formula	system	method	remark	magnetic moment of the Mo solute [μB]
Mo at the Σ9 (221)[1-10] symmetric tilt grain boundary in fcc Cu	substituting for Cu, 2.61 solute atoms per nm²	DFT (r2SCAN)	the functionals differ on the solute's moment	0.68